DFT results

Q: What does r2SCAN + SOC give for p-type transport in SnGe₄O₉ (space group C2)?
A: The Seebeck coefficient at 600 K (doping 1e+18 per cm³) is 795 μV/K, the Seebeck coefficient at 600 K (doping 1e+19 per cm³) is 597 μV/K, the Seebeck coefficient at 600 K (doping 1e+20 per cm³) is 398 μV/K and the Seebeck coefficient at 600 K (doping 1e+21 per cm³) is 199 μV/K.

Task: estimate the HSE06 + SOC result for electron transport in RbC₄N₅ (space group P2₁/c) (remark: The electrons are so heavy that they may hop rather than move in bands, which the calculation assumes).
Answer: Seebeck coefficient at 600 K (doping 1e+18 per cm³) -734 μV/K, Seebeck coefficient at 600 K (doping 1e+19 per cm³) -535 μV/K, Seebeck coefficient at 600 K (doping 1e+20 per cm³) -336 μV/K and Seebeck coefficient at 600 K (doping 1e+21 per cm³) -131 μV/K